With DFT-r2SCAN, we obtain for CaHf15O31 [P1] an energy separation between the two highest valence bands of 0.04 eV.